Computed values

Mg3Rh4Si in I4/mmm by r2SCAN => shear modulus G 84.9 GPa, E 216 GPa, negative ratio of transverse to axial strain 0.27, ρ_calc 7.66 g cm⁻³, bulk modulus 157 GPa, universal anisotropy index (5G_V/GR + KV/KR − 6) 0.02
Rb2Te2 in P-62m by r²SCAN+rVV10 => shear modulus G 6.6 GPa, E 17.1 GPa, negative ratio of transverse to axial strain 0.30, ρ_calc 3.79 g cm⁻³, bulk modulus 13.9 GPa, universal anisotropy index (5G_V/GR + KV/KR − 6) 0.37